Computed values

CrCmPoO<sub>6</sub> (P-31c) by r2SCAN meta-GGA => formation energy -2.0 eV/atom
AuAg<sub>2</sub>Te<sub>3</sub> (Immm) by r2SCAN meta-GGA => states at Fermi level with spin-orbit coupling 0.47 per eV per atom
PtLaGe<sub>3</sub> (P2/m) by r2SCAN meta-GGA => unscreened plasma energy of free electrons 3.68 eV, least unscreened plasma energy over polarisations 2.18 eV, lowest plasmon 14.15 eV, sunlight absorbed by an opaque piece 46 %, daylight through a 10 nm film 25 %, width of hyperbolic range 0.00 eV
RbGeClF2 (P21/m) by r2SCAN+rVV10 => formation energy -2.3 eV/atom
SrCaPd4In2 (P-6m2) by r2SCAN meta-GGA => reflectance (450 nm) 46 %, reflectance (550 nm) 53 %, reflectance (633 nm) 56 %, reflectance (650 nm) 60 %
Cd<sub>2</sub>Cs<sub>2</sub>Se<sub>2</sub>S (C2/m) by r2SCAN+rVV10 => field gradient Vzz (Cs) 8.16 ×10²¹ V/m², field gradient's asymmetry (Cs) 0.69, quadrupole coupling size (Cs) 0.677 MHz, highest NQR line (Cs) 0.138 MHz, field gradient Vzz (Cd) 4.63 ×10²¹ V/m², field gradient's asymmetry (Cd) 0.92
CaFe2O2(AsO4)2 (C2/m) by HSE06 hybrid DFT => sizes of the largest moments within atomic spheres (Fe) 3.30 μB, sizes of the largest moments within atomic spheres (O) 0.13 μB
CHN5O3 (Cc) by r2SCAN+rVV10 => electrons per atom (filled shells, O 2p) 4.4, band centre from the valence band top (filled shells, O 2p) -2.86 eV
AuPd<sub>2</sub>Mo (R3m) by r2SCAN meta-GGA => interband ε2 (3 eV) 18, interband ε2 (5 eV) 8.2
iron(III) hydrogen diphosphate (P2<sub>1</sub>/c) by r2SCAN+U => mean Bader basin volume (Fe) 7.6 Å³, mean Bader basin volume (H) 1.7 Å³, mean Bader basin volume (P) 2.8 Å³, mean Bader basin volume (O) 15.6 Å³
CrMgSF<sub>5</sub> (P-1) by r2SCAN+U => Neel temperature 24 K, mean field temperature 69 K, Curie Weiss temperature -58 K
SnAl<sub>2</sub>Mg<sub>5</sub> (I4/mcm) by r2SCAN meta-GGA => mean Bader basin volume (Mg) 8.7 Å³, mean Bader basin volume (Al) 39.4 Å³, mean Bader basin volume (Sn) 53.8 Å³
PdCeKSe<sub>3</sub> (P2<sub>1</sub>/m) by r2SCAN+rVV10 => width of hyperbolic range 0.12 eV, mean interband ε2 from 800 to 2500 nm 5.7
PdAsSe<sub>3</sub> (P2<sub>1</sub>/m) by r2SCAN+rVV10 => field gradient Vzz (As) -6.24 ×10²¹ V/m², field gradient's asymmetry (As) 0.12, quadrupole coupling size (As) 46.9 MHz, highest NQR line (As) 23.5 MHz
C9H6CoN6O2 (C2/m) by r2SCAN+rVV10 => electrons per atom (filled shells, Co 3d) 7.2, band centre from the valence band top (filled shells, Co 3d) -1.94 eV, electrons per atom (filled shells, C 2p) 2.5, band centre from the valence band top (filled shells, C 2p) -6.20 eV, electrons per atom (filled shells, O 2p) 4.8, band centre from the valence band top (filled shells, O 2p) -4.42 eV
OsAlAcO<sub>6</sub> (P312) by r2SCAN meta-GGA => volume 13 Å³/atom